Simulation summary

According to r2SCAN, SrCa2SnO (P4/mmm) has an atomic volume of 24 Å³ per atom.